## h-BN (P63/mmc), O on N's site next to Si on B's site, at the measured lattice, charge +1, spin 1/2, about Cs symmetry, nucleus: N with 3 B at 1.45 to 1.46 Å, 2.91 Å from the atom with the most spin
DD-PBE0 on HSE06 geometries results
isotropic ¹⁴N hyperfine coupling a: 17.1 MHz
axial ¹⁴N hyperfine coupling b (A∥ = a + 2b): 5.17 MHz
quadrupole coupling eQVzz/h of ¹⁴N: 0.09 MHz
net spin on the atom (in its Voronoi cell): 0.103 electrons

## a-InGaZnO (In:Ga:Zn = 5:1:3), O atom (neighbours In at 2.06 Å (which has 4 O), In at 2.21 Å (6 O), In at 2.24 Å (5 O), In at 2.25 Å (6 O); 2.52 Å from the defect) at an O vacancy (charge +2; the missing O was bonded to 3 In and 1 Zn; nearest metals Zn at 2.2 Å, In at 2.4 Å, In at 2.5 Å, In at 2.6 Å and In at 3.0 Å)
LAK with a full core hole on r2SCAN geometries results
remark: such values missed their lab check; a learned potential made the glass
shift of the onset of the O K-edge absorption (relative to the same atom without the defect): -0.13 eV
shift of the centroid of the O K-edge absorption (relative to the same atom without the defect): 0.17 eV

## Ti2AlN (P6_3/mmc, no. 194), B_i migration
DFT-r2SCAN results
remark: not checked against measurements
migration barrier for diffusion in three dimensions (without zero-point energy): 5.04 eV
migration barrier for diffusion in three dimensions (with zero-point energy): 5.08 eV

## Si(001)–Si4O5N2 interface, Si atom (bonded to 1 O at 1.59 Å and 3 Si at 2.35 to 2.36 Å; bonded to the added O; 0.9 Å into the Si from the interface) at a Si dangling bond (backed by three Si, a model of the Pb1 centre) with added O (charge -1; 0.2 Å into the Si from the interface) in a stack
DFT-HSE06 results
remark: one small model of the interface
intrinsic-atomic-orbital (IAO) charge of Si (ground state): 0.57 e

## WC (P-6m2, no. 187), Cr diffusion via vacancies, substituting for W, as a complex with a vacant W site
RPBE on r2SCAN geometries results
remark: not checked against measurements
solute-vacancy binding energy (positive if they attract): 0.06 eV

## cubic BAs (F-43m), Rh on B's site
DFT-HSE06 results
lowest stable charge: -1 e

## elementary step CHCC(O)CHCHCC* + * → CHCCCHCHCC* + O* on Rh(100)
harmonic transition-state theory on RPBE//rev-vdW-DF2 results
log10 of the forward rate constant in s⁻¹ (200 °C): -0.8
log10 of the forward rate constant in s⁻¹ (300 °C): 1.7
log10 of the forward rate constant in s⁻¹ (400 °C): 3.4
log10 of the backward rate constant in s⁻¹ (300 °C, per site at unit coverages): 2.2

## GaSb (F-43m, no. 216), O substituting for Sb at the Ga core of a 90° Shockley partial, Burgers vector 1/6⟨112⟩, line along ⟨110⟩, glide plane (111), core structure: glide set, with the double-period reconstruction, one defect per 17.3 Å of line
HSE06 on r2SCAN geometries results
remark: not checked against measurements; an electronic state is unsure
most stable charge state (at the core, Fermi level at mid-gap): 1 e
most stable charge state (in the bulk, Fermi level at mid-gap): -1 e
transition level above the bulk valence band (+1/-1, in the bulk): 0.39 eV

## Si2N2O glass, reaction Si-N + H2S → Si-SH + H-N of one molecule with one Si-N bond, attack at Si bearing 3 N and 1 O, one 1.69 Å bond chosen as representative, leaving N attached to 3 Si with its other bonds 121° and 139° from it
r2SCAN+rVV10 results
remark: this method missed its lab check on reaction energies; a learned potential made the glass; other bonds change too; the attacked bond doesn't fully break
free energy of reaction (each gas at 1 bar, 25 °C): 2.67 eV
free energy of reaction (each gas at 1 bar, 400 °C): 3.38 eV
free energy of reaction (each gas at 1 bar, 900 °C): 4.31 eV

## α-cristobalite SiO2(101) with 4.9 single silanols per nm², Al atom (in CH3AlClO3; bonded to C and Cl, and to 2 O of the surface) of the adsorbed product of the step O-AlMeCl* + O3 → O-AlCl(CH2-OOOH)* (earlier: AlMe2Cl monomer binds at O-H and loses Me as CH4), coverage 0.61 per nm²
r2SCAN ΔSCF on r2SCAN+rVV10 geometries results
remark: its lab check passed, but had no case like this; its calibration, in a metal, may not carry over; the product may have lower forms
core-level Al 2p3/2 binding energy (from the vacuum level of the adsorbate-free surface, calibrated to one measured line): 80.23 eV

## interstitial Ni in amorphous MgSiO3, charge state q = -1, lowest-energy site per supercell, averaged over supercells
DFT-r2SCAN results
remark: a learned potential made the glass
Bader charge of Ni: 0.26 e
net spin moment: 1 μB

## Ta segregated at the Σ9 (114)[1-10] symmetric tilt grain boundary in fcc Cu, solute concentration at the boundary of 1 atom/1.08 nm²
DFT-PBEsol results
remark: the same calculation in r2SCAN missed its lab check
segregation energy from a substitutional site in bulk Cu (negative if bound) (most stable site): -0.60 eV

## bixbyite In2O3 (Ia-3, no. 206), Mo–Mg complex (MoIn–MgIn), charge +1, spin 1/2, on the In site with 6 O at a mean 2.18 Å and the In site with 6 O at a mean 2.19 Å, about C1 symmetry, nucleus: In with 6 O at 2.11 to 2.43 Å, 3.41 Å from the atom with the most spin
DD-PBE0 on HSE06 geometries results
quadrupole coupling eQVzz/h of ¹¹⁵In: 121 MHz
net spin on the atom (in its Voronoi cell): 0.002 electrons

## TiAl3 (I4/mmm), Cr on Ti's site
DFT-r2SCAN results
Bader charge of Cr: -0.12 e
magnetic moment of Cr: 2.48 μB
relaxation volume: -4.0 Å³
shortest Cr-Al distance: 2.67 Å

## reaction Ir(C2H4)2(Cp)* → Ir(C2H4)2* + (Cp)* on Ir(211) precovered with 7.7 NH per nm², 1.82 nm² of surface per periodic cell
harmonic transition-state theory on RPBE//rev-vdW-DF2 results
remark: an adsorbate's ring lies on the surface, and has nearly left its metal; may be too fast, as any rise to the separated fragments isn't counted; the reactant is unbound in this method, so this means little
log10 of the forward rate constant in s⁻¹ (200 °C): 11.5
log10 of the forward rate constant in s⁻¹ (300 °C): 11.8
log10 of the forward rate constant in s⁻¹ (400 °C): 12.0

## beta-Ga2O3 (C2/m, no. 12), Se-for-O substitution (SeO), threefold-coordinated O site with two octahedral Ga neighbors, charge state +2, Se relaxed off-site, no free-carrier scattering, 1×10²⁰ defects/cm³, 300 K, relaxation-time approximation
r2SCAN + T-matrix and Boltzmann transport results
remark: this method missed its lab check on dopants that give free carriers; the defect's scattering is probably a little low
phonon frequency (below which 50% of the heat is carried): 1.9 THz
phonon mean free path (below which 50% of the heat is carried): 68 nm

## hydroxylated wz-ZnO(0001) with 5.6 bridging OH per nm², reaction O-H* + SiH(NMe2)3 → O-SiH(NMe2)2* + HNMe2 (first ligand exchange), cell cross-section 1.08 nm² parallel to the surface
HSE06-D3(BJ)//r2SCAN+rVV10 results
remark: not checked against measurements; a more strongly bound state lies off this path; the polar slab has an unscreened field
adsorption energy before reaction (negative if bound): -1.36 eV

## amorphous InGaO_x (In/Ga = 2/1), Ga atom (bonded to 5 O; 3.27 Å from the defect) at interstitial H (charge -1; as a hydroxyl; nearest metals Ga at 2.3 Å, Ga at 2.4 Å, In at 2.6 Å, In at 2.8 Å and Ga at 3.0 Å)
LAK on r2SCAN geometries results
remark: such values missed their lab check; a learned potential made the glass; it may ionize in a larger cell; metals trap two of the electrons, and in HSE06 such forms are almost never as stable as charge +1; includes a lasting rearrangement of the glass; the sign means little, as η is near 1
quadrupole coupling C_Q of ⁷¹Ga: 8.0 MHz

## freestanding (111)-oriented HfO2 thin film 10 cation layers thick, cut from the ferroelectric orthorhombic Pca2_1 phase, polarized along c, with F⁻ adsorbates on the positive surface and fluorine substituted for oxygen on the negative, each at a coverage of 1 per 45 Å²
r2SCAN+rVV10 results
remark: not checked against measurements
change from the bulk in the spacing between cation layers 1 and 2 (counted from the polarization's positive face): 0.1 %
change from the bulk in the spacing between cation layers 2 and 3 (counted from the polarization's positive face): -0.1 %
change from the bulk in the spacing between cation layers 3 and 4 (counted from the polarization's positive face): 0.0 %
change from the bulk in the spacing between cation layers 4 and 5 (counted from the polarization's positive face): 0.0 %
change from the bulk in the spacing between cation layers 5 and 6 (counted from the polarization's positive face): 0.0 %
change from the bulk in the spacing between cation layers 6 and 7 (counted from the polarization's positive face): 0.0 %

## free-standing HfO2 slab (parent phase: tetragonal P42/nmc, orientation: (101), cation layers: 6), 3.6 × 3.6 × 5.2 Å indexing cell, 2 H2O per face, 2 Hf replaced by Al and 1 missing O per 45 Å² cell, dopants in the middle layers
r2SCAN+rVV10 results
remark: not checked against measurements; sensitive to the arrangement of H; its sign can depend on which middle layer the dopants took
change on doping in the vacuum-level step (face with the higher vacuum level before doping minus face with the lower vacuum level before doping): -0.97 eV

## CoFe (Pm-3m, no. 221), tensile loading in the [100] direction, uniaxial stress state
DFT-r2SCAN results
remark: the same calculation in PBEsol missed its lab check; the functionals may not fail in the same way
ideal tensile strength (first peak of the true stress): 22.9 GPa

## TiO2-terminated tetragonal SrTiO3 (001), bare before modification, with 5.0 O/nm² substituted by 2 Br each, simulation cell with a 1.21 nm² cross-section parallel to the surface
r2SCAN+rVV10 results
remark: a rebuilt layer, which a real surface needn't reach
highest occupied level of the slab's upper half (relative to vacuum): -6.70 eV
lowest unoccupied level of the slab's upper half (relative to vacuum): -4.91 eV

## GaN:Y (P63mc, [Y] = 1.2×10²¹ cm⁻³, 2.78% of Ga sites), periodically repeated neutral dopants, lattice constants fixed at the undoped r2SCAN values, no SOC
TASK on r2SCAN geometries results
remark: not checked against measurements
number of free carriers per dopant in the host's bands: 0.00

## gas-phase ligand exchange Mo((CH3)3CN)2(N(CH3)2)2 + AlH(CH3)2 → MoH((CH3)3CN)2(N(CH3)2) + Al(N(CH3)2)(CH3)2
collision theory for hard spheres 5 Å across results
remark: not checked against measurements; no saddle was found, and the real rate may be far lower; the pair may be trapped as a complex
log10 of an upper bound on the rate constant in cm³ molecule⁻¹ s⁻¹ (100 °C, high-pressure limit): -9.5
log10 of an upper bound on the rate constant in cm³ molecule⁻¹ s⁻¹ (200 °C, high-pressure limit): -9.5
log10 of an upper bound on the rate constant in cm³ molecule⁻¹ s⁻¹ (300 °C, high-pressure limit): -9.4
log10 of an upper bound on the rate constant in cm³ molecule⁻¹ s⁻¹ (400 °C, high-pressure limit): -9.4